Simulation summary

DFT (PBE) gives AuGaBi in Cmce a cell volume per atom of 24.3 Å3/atom. r²SCAN+rVV10 gives BeTe in F-43m a cell volume per atom of 22.4 Å3/atom. r2SCAN meta-GGA predicts that NbCoP in P63/mmc has a cell volume per atom of 13.3 Å3/atom. r²SCAN+U gives RbNiF3 (rubidium nickel trifluoride) in P63/mmc a cell volume per atom of 15.7 Å3/atom.